Computed values

Q: What does r2SCAN+rVV10 give for one N2 molecule in GeSe in the amorphous state (remark: not checked against measurements; a learned potential made the glass)?
A: The median lowest-site insertion energy E<sub>ins</sub> (5 cells, free-gas reference, negative = bound) is 0.22 eV and the E<sub>sol</sub> + ΔZPE (lowest-energy site, free-gas reference, negative if bound, median of 5 cells) is 0.26 eV.

Q: What does r2SCAN on r2SCAN+rVV10 geometries give for one Ar atom in TiSi<sub>2</sub>O<sub>6</sub> in the amorphous state (remark: not checked against measurements; a learned potential made the glass; in some cells counted from a lower form of the glass)?
A: The median lowest-site insertion energy E<sub>ins</sub> (5 cells, free-gas reference, negative = bound) is -0.06 eV.

Q: What does r2SCAN on r2SCAN+rVV10 geometries give for one He atom in Si<sub>52</sub>N<sub>56</sub>H<sub>16</sub> model of Si-rich a-SiN:H with 13% hydrogen content (remark: not checked against measurements; the glass is a bond-switching model)?
A: The median lowest-site insertion energy E<sub>ins</sub> (5 cells, free-gas reference, negative = bound) is 0.03 eV.

Task: estimate the PBE0-D3(BJ) on r2SCAN+rVV10 geometries result for one He atom in La<sub>2</sub>Si<sub>2</sub>O<sub>7</sub> in the amorphous state (remark: not checked against measurements; a learned potential made the glass).
Answer: median lowest-site insertion energy E<sub>ins</sub> (5 cells, free-gas reference, negative = bound) 0.03 eV